Calculated properties

crystal; symmetry; system; method; remark; substitution energy [eV]
Hf₄SnC₂Bi; P6̄m2, #187; gallium dopant on a tin site, sublattice concentration 1/4; PET-OMat-S (machine-learned potential); -; 0.05
SrBi2ZrO6; R3; Sb substituting for Bi (site 2 of 2), 1 in 8; MACE-MPA-0 (machine-learned potential); -; -0.13
titanium carbide Ti₂C; I4₁/amd, #141; lithium dopant on a titanium site, sublattice concentration 1/16; rMS-RPBEl; doubtful: it includes the strain energy of another functional's geometry; 2.56
L12 NbRu₃; -; cadmium dopant on a niobium site, sublattice concentration 1/8; TM; doubtful: it includes the strain energy of another functional's geometry; 2.84
cadmium zinc sulfide CdZnS₂; I4̄m2, #119; indium dopant on a zinc site, sublattice concentration 1/8; MACE-MPA-0 (machine-learned potential); -; 0.68
mercury zinc telluride HgZnTe₂; I4̄2d, #122; bismuth dopant on a tellurium site, sublattice concentration 1/16; DFT-r2SCAN; -; 1.58
intermetallic SrCa₂Ga₂; I4/mmm, #139; tantalum dopant on a strontium site, sublattice concentration 1/5; r2SCAN+SOC; -; 4.10
C15 TiCo₂; -; yttrium dopant on a titanium site, sublattice concentration 1/8; SOGGA; -; 0.86